{"compound": "Rh₅Ge₂Si", "space_group": "Pbam, #55", "system": "(100)-oriented surface, 8.1 Å film", "method": "HISS", "work function Φ [eV]": 4.6}